Simulation summary

ZnHOF (space group R3m, no. 160), initially R3m by r²SCAN+D3(BJ)-ATM -> heat of formation -1.80 eV per atom
Sc2AsSe (space group R-3m, no. 166) by DFT (PBEsol) -> heat of formation -1.60 eV per atom
orthorhombic InLaO3 (space group Pnma, no. 62) by DFT-LDA (remark: doubtful: it includes the strain energy of another functional's geometry) -> heat of formation -2.75 eV per atom
PtGe3S4Se2Te2 (space group P1, no. 1) by BEEF-vdW -> heat of formation -0.17 eV per atom
AlGa5InSb7 (space group R3m, no. 160) by DFT (PBEsol) -> heat of formation -0.10 eV per atom
ScCdSbTe (space group R3m, no. 160) by DFT (r2SCAN) -> heat of formation -0.63 eV per atom
TaRh (space group P4/mmm) by SG4 -> heat of formation -0.48 eV per atom
Sc2N (space group I41/amd) by DFT (PBEsol) -> heat of formation -1.36 eV per atom
GaSrAs (space group P3m1, no. 156) by revTPSS -> heat of formation -0.74 eV per atom
Cu2Al2S2TeSe (space group P1) by SevenNet-0 (machine-learned potential) -> heat of formation -0.63 eV per atom
LiNaSe (space group P4/nmm, no. 129) by DFT (PBEsol) -> heat of formation -1.17 eV per atom
Ca2LiPSe (space group P4/mmm, no. 123) by DFT (r2SCAN) -> heat of formation -1.30 eV per atom
In2B5N6P (space group R3m, no. 160) by rev-vdW-DF2 (remark: doubtful: it includes the strain energy of another functional's geometry) -> heat of formation -0.15 eV per atom
Y2AsTe (space group R-3m, no. 166) by optB88-vdW -> heat of formation -1.59 eV per atom
Ce6Ga2ON (space group Fm-3m) by hybrid DFT (HSE06) (remark: doubtful) -> heat of formation -1.64 eV per atom
MgCuCaSi2 (space group I-4m2, no. 119) by MS-PBEl -> heat of formation -0.27 eV per atom
Ca3Au2 (space group P-3m1) by DFT (r2SCAN) -> heat of formation -0.69 eV per atom
RuTa2Ti (space group Immm, no. 71) by r²SCAN+rVV10 -> heat of formation -0.36 eV per atom
ordered YCo2Al0.5Ga1.5 (space group Amm2, no. 38) by hybrid DFT (HSE06) -> heat of formation -0.24 eV per atom
CoVSi (space group P-62m, no. 189) by MACE-MPA-0 (machine-learned potential) -> heat of formation -0.55 eV per atom
ZnCu2SiSe2Te2 (space group Fmm2, no. 42) by WC (remark: doubtful: it includes the strain energy of another functional's geometry) -> heat of formation -0.24 eV per atom
Ag3Zn (space group Pm-3m, no. 221) by MS2 -> heat of formation -0.03 eV per atom
ZnLiRbO2 (space group P3m1, no. 156) by DFT-LDA (remark: doubtful: it includes the strain energy of another functional's geometry) -> heat of formation -1.69 eV per atom
Al3CuRu2 (space group Cmmm, no. 65) by DFT-LDA (remark: doubtful: it includes the strain energy of another functional's geometry) -> heat of formation -0.60 eV per atom
Mo2LaSi2C (space group P4/mmm, no. 123) by DFT-LDA -> heat of formation -0.48 eV per atom
Zn3BeS4 (space group P-4m2, no. 115) by DFT (PBEsol) -> heat of formation -0.88 eV per atom
InSc2Y3N6 (space group P2/m, no. 10) by hybrid DFT (HSE06) -> heat of formation -1.50 eV per atom
ZnPtMg2 (space group Fm-3m, no. 225) by DFT (r2SCAN) -> heat of formation -0.54 eV per atom
Y4SiSeS2 (space group P2/m) by MS-PBEl (remark: doubtful: it includes the strain energy of another functional's geometry) -> heat of formation -1.72 eV per atom
WTaCSe2 (space group P3m1, no. 156) by r²SCAN+rVV10 -> heat of formation -0.56 eV per atom
SnCd6O8 (space group Fm-3m, no. 225) by MS1 -> heat of formation -1.19 eV per atom
ReCu4In (space group F-43m) by DFT (PBEsol) -> heat of formation 0.35 eV per atom